Simulation summary

Formula; Case; Functional; E_surf of the energetically preferred (100) termination in the B-rich limit [J/m2]; (100) work function (most stable termination, B-rich limit) [eV]
β-WB; face: (1 0 0), rich: B; r²SCAN; 3.36; 5.31